Simulation summary

Compound & Symmetry & System & Theory & Volume [Å³/atom] \\
\hline
Ge3Si2C & P3m1 & -0.5% biaxial strain in the (10-10) plane & SG4 & 17.8 \\